DFT results

DFT-r2SCAN gives brownmillerite Sr2ScGaO5 an energy spacing of the two uppermost valence bands of 0.04 eV.

DFT-r2SCAN gives LiTl2AlCl6 in Fm-3m an energy spacing of the two uppermost valence bands of 0.00 eV.

DFT-r2SCAN predicts that Na3Sc2SbSe6 in C2/m has an energy spacing of the two uppermost valence bands of 0.56 eV.

DFT-r2SCAN predicts that CaTeF6 in Fm-3m has an energy spacing of the two uppermost valence bands of 2.67 eV.

r2SCAN+rVV10 predicts that BiAsS3 in Pnma has an energy spacing of the two uppermost valence bands of 0.05 eV.

r2SCAN+rVV10 predicts that C13H9F2NO in P-1 has an energy spacing of the two uppermost valence bands of 0.00 eV.

DFT-r2SCAN predicts that ZnSn2O2(PO4)2 in Fdd2 has an energy spacing of the two uppermost valence bands of 0.00 eV.

DFT-r2SCAN predicts that AgZnScF6 in P-31c has an energy spacing of the two uppermost valence bands of 0.00 eV.

r2SCAN+rVV10 gives C6H3ClF3NO in P2_1/c an energy spacing of the two uppermost valence bands of 0.00 eV.

r2SCAN+rVV10 gives TlBi2Cl7 in P-1 an energy spacing of the two uppermost valence bands of 0.11 eV.

DFT-r2SCAN gives K2CdBe2S4 in C2/m an energy spacing of the two uppermost valence bands of 0.79 eV.

DFT-r2SCAN gives RaSrInSbO6 in F-43m an energy spacing of the two uppermost valence bands of 0.00 eV.

r2SCAN+rVV10 predicts that C17H16N2O5 in Cc has an energy spacing of the two uppermost valence bands of 0.00 eV.

r2SCAN+rVV10 predicts that YAlSe3 in Pm has an energy spacing of the two uppermost valence bands of 0.00 eV.

r2SCAN+rVV10 predicts that CsAg2TaS4 in Ama2 has an energy spacing of the two uppermost valence bands of 0.00 eV.

DFT-r2SCAN predicts that Ag7S2ClF2 in Imm2 has an energy spacing of the two uppermost valence bands of 0.01 eV.